Simulation summary

formula & case & theory & distance between the F and H atoms of the bond being broken [angstrom] & Mayer bond order for the F-H bond being cleaved & length of the forming Ni–F bond [angstrom] & Mayer bond order (MBO) of the Ni–F bond being formed & length of the forming Ni–H bond [angstrom] & Mayer bond order (MBO) of the Ni–H bond being formed \\
\hline
the transition state of the gas-phase oxidative addition Ni(CO)3 + HF → NiHF(CO)3 & singlet path & ωB97X-D3(BJ) & 1.64 & 0.16 & 1.93 & 0.56 & 1.42 & 0.67 \\